DFT results

- slab model of the tetragonal HfO₂ (112) surface (P42/nmc, free-standing, 6 cation layers), orientation given in the axes of a 3.6 × 3.6 × 5.2 Å cell, both faces clean, constrained to its original symmetry: r2SCAN+rVV10 (remark: not checked against measurements; keeps its phase only while its symmetry is held) surface stress fxx (x along the 5.04 Å cell edge, tensile > 0) -2.59 N/m, tension-positive surface stress at right angles to the cell's 5.04 Å side 5.56 N/m, unsigned shear surface stress along the cell's 5.04 Å side 0.02 N/m